{"formula": "CdHg₂Te₄Zn", "sg": "No. 115", "case": "+2% biaxial strain parallel to (110), zero out-of-plane strain", "xc": "GAM", "strain-induced change in total energy [meV/atom]": 4.447, "direction-averaged in-plane stress σip (positive for tension) [GPa]": 1.132}
{"formula": "Ag₃C₆LiNa₂", "sg": "No. 155", "case": "+0.75% [112̄0] uniaxial strain", "xc": "PBEsol+D3", "strain-induced change in total energy [meV/atom]": -0.005, "uniaxial stress (tension positive) [GPa]": 0.090}
{"formula": "3R-molybdenum disulphide", "sg": "No. 160", "case": "under +3.6% shear between [11̄00] and [0001]", "xc": "rVV10", "strain-induced change in total energy [meV/atom]": 1.276, "tangential stress [GPa]": 0.648}
{"formula": "Ca₂LiPSe", "sg": "No. 123", "case": "(001)-plane biaxial strain: -3%", "xc": "LAK", "strain-induced change in total energy [meV/atom]": 22.59, "direction-averaged in-plane stress σip (positive for tension) [GPa]": -4.654}